Q: What does HSE06 band edges on the r²SCAN+rVV10 line-up give for a (001)-oriented tetragonal PbTiO3 film (P4mm) sandwiched between shorted oxygen-terminated IrO2(110) electrodes (11 cation planes thick, ending in TiO2, rutile IrO2 strained to fit the film, abrupt single-domain model) (remark: this method missed its lab check; an electrode reconstructed; a band edge is near the Fermi level in r2SCAN+rVV10, so carriers may spill into the film)?
A: The electron barrier (interface that the polarization points away from) is 2.26 eV, the electron barrier (interface that the polarization points toward) is 1.80 eV, the hole barrier (interface that the polarization points away from) is 0.64 eV and the hole barrier (interface that the polarization points toward) is 1.10 eV.

Task: estimate the PBEsol with a finer k-mesh on r²SCAN+rVV10 geometries result for a wurtzite GaN(0001) film sandwiched between N-terminated VN(111) electrodes under short-circuit conditions (8 cation planes thick, rock-salt VN strained to fit the film, abrupt single-domain model) (remark: the same calculation in HSE06 missed its lab check; an electrode reconstructed; sensitive to spin; in GaN, electron barriers came out too high and hole barriers too low).
Answer: electron barrier (interface that the polarization points away from) 0.64 eV, electron barrier (interface that the polarization points toward) 0.88 eV, hole barrier (interface that the polarization points away from) 1.28 eV and hole barrier (interface that the polarization points toward) 1.04 eV

Task: estimate the HSE06 band edges on the r²SCAN+rVV10 line-up result for a shorted capacitor of tetragonal (P4mm) PbZr0.5Ti0.5O3 (001) between Al(001) electrodes (16 cation planes thick, ending in (Zr,Ti)O2 below and PbO above, ordered alloy, fcc Al strained to fit the film, abrupt single-domain model, polarized toward the top interface) (remark: this method missed its lab check; an electrode reconstructed; carriers spilled into the film in r2SCAN+rVV10, so barriers and fields reflect a pinned band edge, not the interface).
Answer: electron barrier (interface that the polarization points away from) 0.06 eV, electron barrier (interface that the polarization points toward) 1.13 eV, hole barrier (interface that the polarization points away from) 3.46 eV and hole barrier (interface that the polarization points toward) 2.39 eV

Task: estimate the RPBE on r²SCAN+rVV10 geometries result for tetragonal P4mm PbTiO3 (001) grown on a SrO-terminated SrRuO3(001) bottom electrode and capped with an Al(001) top electrode, in short circuit (17 cation planes thick, ending in TiO2, cubic perovskite SrRuO3 and fcc Al strained to fit the film, abrupt single-domain model, polarized away from the top interface) (remark: the same calculation in HSE06 missed its lab check; an electrode reconstructed; carriers spilled into the film in r2SCAN+rVV10, so barriers and fields reflect a pinned band edge, not the interface).
Answer: electron barrier (interface that the polarization points away from) -0.12 eV, electron barrier (interface that the polarization points toward) -0.17 eV, hole barrier (interface that the polarization points away from) 1.85 eV and hole barrier (interface that the polarization points toward) 1.91 eV

Task: estimate the LDA on r²SCAN+rVV10 geometries result for a shorted capacitor of polar (Pca21) HfO2 (001) between Mo(110) electrodes (8 cation planes thick, bcc Mo strained to fit the film, abrupt single-domain model, polarization counted from cubic fluorite, with 1/2 O added for each outermost cation at its top interface, polarized toward the top interface) (remark: the same calculation in HSE06 missed its lab check).
Answer: electron barrier (interface that the polarization points away from) 1.49 eV, electron barrier (interface that the polarization points toward) 1.36 eV, hole barrier (interface that the polarization points away from) 2.79 eV and hole barrier (interface that the polarization points toward) 2.92 eV

Task: estimate the HSE06 band edges on the r²SCAN+rVV10 line-up result for a tetragonal KNbO3(001) thin film (space group P4mm) with iron (001) top and bottom electrodes shorted together (17 cation planes thick, ending in NbO2, bcc Fe strained to fit the film, abrupt single-domain model) (remark: this method missed its lab check; sensitive to the k-mesh; carriers spilled into the film in r2SCAN+rVV10, so barriers and fields reflect a pinned band edge, not the interface).
Answer: electron barrier (interface that the polarization points away from) 0.64 eV, electron barrier (interface that the polarization points toward) -0.23 eV, hole barrier (interface that the polarization points away from) 2.26 eV and hole barrier (interface that the polarization points toward) 3.13 eV

Task: estimate the TASK on r²SCAN+rVV10 geometries result for (001)-oriented polar orthorhombic Hf0.5Zr0.5O2 (space group Pca2_1) between short-circuited titanium-terminated TiN(111) electrodes (8 cation planes thick, ordered alloy, rock-salt TiN strained to fit the film, abrupt single-domain model, polarization counted from cubic fluorite, with 1/6 O added for each outermost cation at its top interface, polarized away from the top interface) (remark: the same calculation in HSE06 missed its lab check; the film became distorted at an interface).
Answer: electron barrier (interface that the polarization points toward) 0.51 eV

Q: What does LDA on r²SCAN+rVV10 geometries give for a wurtzite Zn0.67Mg0.33O(0001) film sandwiched between N-terminated VN(111) electrodes under short-circuit conditions (8 cation planes thick, ordered alloy with zigzag chains of the rarer cation, rock-salt VN strained to fit the film, abrupt single-domain model) (remark: the same calculation in HSE06 missed its lab check; an electrode reconstructed; a band edge may be pinned at the Fermi level)?
A: The electron barrier (interface that the polarization points away from) is 0.10 eV, the electron barrier (interface that the polarization points toward) is 0.47 eV, the hole barrier (interface that the polarization points away from) is 1.56 eV and the hole barrier (interface that the polarization points toward) is 1.19 eV.

Task: estimate the PBEsol with a finer k-mesh on r²SCAN+rVV10 geometries result for a Pca2_1 Hf0.5Zr0.5O2(001) ferroelectric capacitor with RuAl(110) top and bottom electrodes in short circuit (10 cation planes thick, ordered alloy, CsCl-type RuAl strained to fit the film, abrupt single-domain model, polarization counted from cubic fluorite) (remark: the same calculation in HSE06 missed its lab check).
Answer: electron barrier (interface that the polarization points away from) 1.39 eV, electron barrier (interface that the polarization points toward) 1.43 eV, hole barrier (interface that the polarization points away from) 2.65 eV and hole barrier (interface that the polarization points toward) 2.60 eV

Q: What does r²SCAN+rVV10 give for a shorted capacitor of polar (Pca21) Hf0.5Zr0.5O2 (001) between W(110) electrodes (8 cation planes thick, ordered alloy, bcc W strained to fit the film, abrupt single-domain model, polarization counted from cubic fluorite, with Al in place of all the outermost cations and 1/2 O removed for each outermost cation at its top interface, polarized toward the top interface) (remark: the same calculation in HSE06 missed its lab check)?
A: The electron barrier (interface that the polarization points toward) is 1.62 eV.

Q: What does TASK on r²SCAN+rVV10 geometries give for a wurtzite Al0.86B0.14N(0001) film sandwiched between Nb-terminated NbN(111) electrodes under short-circuit conditions (8 cation planes thick, ordered alloy with zigzag chains of the rarer cation, rock-salt NbN strained to fit the film, single domain) (remark: the same calculation in HSE06 missed its lab check; an electrode reconstructed; an interface reacted)?
A: The electron barrier (interface that the polarization points away from) is 2.66 eV, the electron barrier (interface that the polarization points toward) is 3.13 eV, the hole barrier (interface that the polarization points away from) is 3.47 eV and the hole barrier (interface that the polarization points toward) is 3.01 eV.

Task: estimate the PBEsol on r²SCAN+rVV10 geometries result for the short-circuited Ru/wz-AlN/Ru heterostructure with all layers (0001)-oriented (8 cation planes thick, hcp Ru strained to fit the film, abrupt single-domain model, with 1/3 H added for each outermost cation at its top interface, polarized toward the top interface) (remark: the same calculation in HSE06 missed its lab check).
Answer: electron barrier (interface that the polarization points away from) 2.48 eV, electron barrier (interface that the polarization points toward) 2.62 eV, hole barrier (interface that the polarization points away from) 1.74 eV and hole barrier (interface that the polarization points toward) 1.60 eV

Q: What does RPBE on r²SCAN+rVV10 geometries give for the MoN(0001)/w-ZnO(0001)/MoN(0001) junction in short circuit with Mo termination of both electrodes (8 cation planes thick, NiAs-type MoN strained to fit the film, single domain) (remark: the same calculation in HSE06 missed its lab check; an interface reacted; a band edge is near the Fermi level in r2SCAN+rVV10, so carriers may spill into the film)?
A: The electron barrier (interface that the polarization points away from) is -0.81 eV, the electron barrier (interface that the polarization points toward) is -1.09 eV, the hole barrier (interface that the polarization points away from) is 1.72 eV and the hole barrier (interface that the polarization points toward) is 2.00 eV.

Q: What does RPBE on r²SCAN+rVV10 geometries give for the Ni(111)/w-Al0.75Y0.25N(0001)/Ni(111) capacitor in short circuit (8 cation planes thick, ordered alloy with zigzag chains of the rarer cation, fcc Ni strained to fit the film, abrupt single-domain model) (remark: the same calculation in HSE06 missed its lab check)?
A: The electron barrier (interface that the polarization points away from) is 1.18 eV, the electron barrier (interface that the polarization points toward) is 1.58 eV, the hole barrier (interface that the polarization points away from) is 1.66 eV and the hole barrier (interface that the polarization points toward) is 1.27 eV.

Q: What does PBEsol with a finer k-mesh on r²SCAN+rVV10 geometries give for a shorted capacitor of polar (Pca21) ZrO2 (001) on Ti-ended TiN(111) and under Mo(110) (8 cation planes thick, rock-salt TiN and bcc Mo strained to fit the film, abrupt single-domain model, polarization counted from cubic fluorite, polarized toward the top interface) (remark: the same calculation in HSE06 missed its lab check)?
A: The electron barrier (interface that the polarization points away from) is 0.73 eV, the electron barrier (interface that the polarization points toward) is 1.30 eV, the hole barrier (interface that the polarization points away from) is 3.12 eV and the hole barrier (interface that the polarization points toward) is 2.55 eV.

Task: estimate the PBEsol with a finer k-mesh on r²SCAN+rVV10 geometries result for (001)-oriented polar orthorhombic HfO2 (space group Pca2_1) between short-circuited carbon-terminated TiC(111) electrodes (8 cation planes thick, rock-salt TiC strained to fit the film, single domain, polarization counted from cubic fluorite) (remark: the same calculation in HSE06 missed its lab check; an electrode reconstructed; an interface reacted).
Answer: electron barrier (interface that the polarization points away from) 1.57 eV, electron barrier (interface that the polarization points toward) 2.69 eV, hole barrier (interface that the polarization points away from) 2.92 eV and hole barrier (interface that the polarization points toward) 1.79 eV